Computed values

tetragonal TlCl$_{2}$ [I4$_{1}$/a, No. 88] was studied in r²SCAN+rVV10, where its average Bader volume per Tl atom equals 25.2 Å3 and its average Bader volume per Cl atom equals 32.0 Å3.
ThPu2N4 [Cmcm] was studied in r²SCAN, where its average Bader volume per Th atom equals 18.5 Å3, its average Bader volume per Pu atom equals 16.7 Å3 and its average Bader volume per N atom equals 13.7 Å3.
Within r²SCAN, Mg8RhAg2 [Immm] is found to have an average Bader volume per Mg atom of 7.8 Å3, an average Bader volume per Rh atom of 56.9 Å3 and an average Bader volume per Ag atom of 45.9 Å3.
tetragonal SnSrS$_{2}$F [P4/nmm, No. 129] was studied in r²SCAN, where its average Bader volume per Sr atom equals 16.7 Å3, its average Bader volume per Sn atom equals 19.4 Å3, its average Bader volume per S atom equals 28.8 Å3 and its average Bader volume per F atom equals 13.3 Å3.
Zr3Ni [P4/mmm] was studied in r²SCAN, where its average Bader volume per Zr atom equals 19.4 Å3 and its average Bader volume per Ni atom equals 19.3 Å3.
Within r²SCAN, tetragonal Zn$_{4}$MnZr$_{5}$ [P4/mmm, No. 123] is found to have an average Bader volume per Zr atom of 16.9 Å3, an average Bader volume per Mn atom of 20.2 Å3 and an average Bader volume per Zn atom of 20.0 Å3.
Within r²SCAN+U, NaTaVO5 [C2/c] is found to have an average Bader volume per Na atom of 8.9 Å3, an average Bader volume per Ta atom of 8.9 Å3, an average Bader volume per V atom of 8.5 Å3 and an average Bader volume per O atom of 15.7 Å3.
Zr2P3S [P4mm] was studied in r²SCAN, where its average Bader volume per Zr atom equals 12.4 Å3, its average Bader volume per P atom equals 18.8 Å3 and its average Bader volume per S atom equals 20.7 Å3.
Within r²SCAN, TiVRh6 [P4/mmm] is found to have an average Bader volume per Ti atom of 8.9 Å3, an average Bader volume per V atom of 9.1 Å3 and an average Bader volume per Rh atom of 15.3 Å3.
Within r²SCAN+rVV10, monoclinic Pa$_{2}$LiCs$_{2}$Se$_{6}$ [C2/m, No. 12] is found to have an average Bader volume per Cs atom of 38.5 Å3, an average Bader volume per Li atom of 4.4 Å3, an average Bader volume per Pa atom of 20.5 Å3 and an average Bader volume per Se atom of 39.1 Å3.
Within r²SCAN, rhombohedral ordered Ba$_{0.75}$Sr$_{0.25}$Al$_{2}$ [R3m, No. 160] is found to have an average Bader volume per Ba atom of 26.4 Å3, an average Bader volume per Sr atom of 20.0 Å3 and an average Bader volume per Al atom of 25.3 Å3.
orthorhombic ordered Cs$_{0.5}$K$_{0.5}$CuI$_{2}$ [I222, No. 23] was studied in r²SCAN+rVV10, where its average Bader volume per Cs atom equals 37.8 Å3, its average Bader volume per K atom equals 23.9 Å3, its average Bader volume per Cu atom equals 20.1 Å3 and its average Bader volume per I atom equals 51.4 Å3.
tetragonal U$_{2}$SbO$_{2}$ [I4/mmm, No. 139] was studied in r²SCAN, where its average Bader volume per U atom equals 19.8 Å3, its average Bader volume per Sb atom equals 34.7 Å3 and its average Bader volume per O atom equals 11.7 Å3.
Within r²SCAN, cubic LiTCB [P-43m, No. 215] is found to have an average Bader volume per Li atom of 3.2 Å3, an average Bader volume per B atom of 2.0 Å3, an average Bader volume per C atom of 13.0 Å3 and an average Bader volume per N atom of 25.5 Å3.
Within r²SCAN+U, tetragonal MoNbSnO$_{6}$ [P4$_{2}$nm, No. 102] is found to have an average Bader volume per Sn atom of 9.9 Å3, an average Bader volume per Nb atom of 9.0 Å3, an average Bader volume per Mo atom of 12.5 Å3 and an average Bader volume per O atom of 12.9 Å3.
Within r²SCAN, orthorhombic Pd$_{8}$Mg$_{2}$As [Immm, No. 71] is found to have an average Bader volume per Mg atom of 5.4 Å3, an average Bader volume per Pd atom of 18.4 Å3 and an average Bader volume per As atom of 13.7 Å3.
monoclinic LaCaSrSbO$_{6}$ [Pc, No. 7] was studied in r²SCAN, where its average Bader volume per Sr atom equals 16.6 Å3, its average Bader volume per Ca atom equals 11.0 Å3, its average Bader volume per La atom equals 18.7 Å3, its average Bader volume per Sb atom equals 8.8 Å3 and its average Bader volume per O atom equals 14.3 Å3.
orthorhombic SnMgCu$_{2}$Te$_{4}$ [Pmn2$_{1}$, No. 31] was studied in r²SCAN+rVV10, where its average Bader volume per Cu atom equals 17.1 Å3, its average Bader volume per Mg atom equals 7.7 Å3, its average Bader volume per Sn atom equals 26.2 Å3 and its average Bader volume per Te atom equals 42.0 Å3.
orthorhombic InMg$_{2}$Sr$_{6}$ [Fmmm, No. 69] was studied in r²SCAN, where its average Bader volume per Sr atom equals 32.0 Å3, its average Bader volume per Mg atom equals 62.2 Å3 and its average Bader volume per In atom equals 64.8 Å3.
rhombohedral Al$_{7}$Au$_{3}$Pr [R-3c, No. 167] was studied in r²SCAN, where its average Bader volume per Pr atom equals 19.9 Å3, its average Bader volume per Au atom equals 35.4 Å3 and its average Bader volume per Al atom equals 10.8 Å3.
Within r²SCAN+U, CuCo2O4 [Cm] is found to have an average Bader volume per Cu atom of 9.1 Å3, an average Bader volume per Co atom of 8.0 Å3 and an average Bader volume per O atom of 10.4 Å3.
monoclinic In$_{4}$Mg$_{2}$Ca$_{3}$ [C2/m, No. 12] was studied in r²SCAN, where its average Bader volume per Ca atom equals 16.0 Å3, its average Bader volume per Mg atom equals 11.1 Å3 and its average Bader volume per In atom equals 42.9 Å3.
Cs3W2OCl10 [I4/mmm] was studied in r²SCAN+U+rVV10, where its average Bader volume per Cs atom equals 36.0 Å3, its average Bader volume per W atom equals 12.0 Å3, its average Bader volume per O atom equals 13.9 Å3 and its average Bader volume per Cl atom equals 31.3 Å3.
Within r²SCAN, hexagonal Al$_{3}$IrY$_{3}$Si$_{2}$ [P-62m, No. 189] is found to have an average Bader volume per Y atom of 15.3 Å3, an average Bader volume per Ir atom of 37.6 Å3, an average Bader volume per Al atom of 10.0 Å3 and an average Bader volume per Si atom of 30.1 Å3.